rev-vdW-DF2 predicts that AgTlBr2Cl2 (Cm) has a mean electron mass of 0.41 electron masses. EV93 predicts that CaIn$_{2}$SiO$_{6}$ (Cc) (-2.4% biaxial strain in the (001) plane) has a mean electron mass of 0.39 electron masses. PBEsol gives cubic perovskite sodium tantalate (remark: doubtful) a mean electron mass of 0.40 electron masses. mBJ predicts that orthorhombic ZnGeN2 (Pna21) (+2% uniaxial strain along [001]) has a mean electron mass of 0.24 electron masses. EV93 gives Sc3Y2Ga2N7 (R3m) (-1.2% biaxial strain in the (0001) plane) a mean electron mass of 0.37 electron masses. rSCAN gives ordered In$_{0.25}$Al$_{0.75}$P$_{0.75}$Sb$_{0.25}$ (Pmm2) (+1% uniaxial strain along [001]) a mean electron mass of 0.30 electron masses. revTPSS predicts that BaPbZr$_{2}$O$_{6}$ (Amm2) (remark: doubtful) has a mean electron mass of 0.68 electron masses. vdW-DF-C09 gives alpha-tin selenide a mean electron mass of 0.20 electron masses.